Simulation summary

* Se(SH)⁺ + SH + 2e⁻ channel in electron ionization of gas-phase Se(SH)2: ωB97M-V//ωB97X-D3(BJ) (remark: not checked against measurements; a ground state's spin is unsure) thermochemical threshold Eth(0 K) 11.22 eV
* SiMe4 adsorbed on bare RuAl(110), coverage 1.00 per nm², intact: r2SCAN+rVV10 (remark: this method missed its lab check) adsorption energy E_ads (negative = exothermic) -0.71 eV